First-principles data

With r2SCAN, Reuss's bound at 300 K, we obtain for AuAlO2 (space group R-3m) a Reuss bulk modulus at 300 K by r2SCAN of 183.1 GPa.